Simulation summary

## an SnS-type monolayer of GeS, at -2% biaxial strain, relaxed from a polar start
DFT (LDA) results
remark: not checked against measurements
lattice constant along the armchair axis: 3.885 Å
lattice constant along the zigzag axis: 3.641 Å
thickness between its outer atomic planes: 2.41 Å
polar displacement of the metals along the armchair axis: 0.262 Å
in-plane 2D polarization: 340 pC/m
effective charge of a metal atom over its polar displacement: 5.7 e

## 1L-SnS (SnS-type), +2% uniaxial armchair strain, no in-plane Poisson relaxation, optimization started from the polar phase
DFT-PBEsol results
remark: not checked against measurements
lattice constant along the armchair axis: 4.170 Å
lattice constant along the zigzag axis: 4.045 Å
thickness between its outer atomic planes: 2.81 Å
polar displacement of the metals along the armchair axis: 0.229 Å
in-plane 2D polarization: 206 pC/m
effective charge of a metal atom over its polar displacement: 4.8 e

## 1L-SnTe in the SnS-type phase, -2% uniaxial zigzag strain, no in-plane Poisson relaxation, optimization started from the polar phase
DFT-r2SCAN results
remark: not checked against measurements
lattice constant along the armchair axis: 4.689 Å
lattice constant along the zigzag axis: 4.415 Å
thickness between its outer atomic planes: 3.03 Å
polar displacement of the metals along the armchair axis: 0.264 Å
in-plane 2D polarization: 270 pC/m
effective charge of a metal atom over its polar displacement: 6.6 e

## 1L-GeSe in the SnS-type phase, +2% in-plane biaxial strain, relaxed starting from a polar phase
r2SCAN+rVV10 results
remark: not checked against measurements
lattice constant along the armchair axis: 4.708 Å
lattice constant along the zigzag axis: 3.848 Å
thickness between its outer atomic planes: 2.59 Å
polar displacement of the metals along the armchair axis: 0.636 Å
in-plane 2D polarization: 483 pC/m
effective charge of a metal atom over its polar displacement: 4.3 e